[PET-OMat-S (machine-learned potential)] NaO3 (space group P2_1): lowest Γ-point phonon frequency excluding acoustic modes (imaginary reported as negative) = 87.23 1/cm
[HSE03] Hf2S2Se2Te2Zr (space group C2/m): N(E) within ~0.4 eV of EF = 0.132 states/eV per atom
[DFT (r2SCAN)] Li2RbSb2Sc (space group P-3m1): reciprocal of the direction-averaged inverse hole effective mass = 0.410 m_0
[DFT-LDA] SnBrI3 (space group P21): lowest Γ-point phonon frequency excluding acoustic modes (imaginary reported as negative) = 18.08 1/cm
[TASK] S3Sc2 (space group C2/c): calculated bandgap energy = 1.91 eV; vs measured: S3Sc2 (Fddd): band gap 2.78 eV
[DFT-LDA] Rb2KTcO4 (space group I-4): calculated direct gap Eg,dir = 1.073 eV
[hybrid DFT (HSE06)] CsN3 (space group R-3m): ρ = 2.578 g cm⁻³, average nearest-neighbor distance = 1.688 Å, unit cell dimension a = 4.793 Å, lattice parameter c = 17.00 Å, mean Cs-site bond distance (CN = 6) = 3.225 Å; vs measured: CsN3 (I4/mcm): density 3.5 g/cm³ (approximate)
[DSH] Ca3I2MgNP (space group Pm): calculated direct gap Eg,dir = 2.976 eV